DFT results

According to r2SCAN, Ho6IrAu2 in P-62m has a ΔHf of -0.73 eV per atom.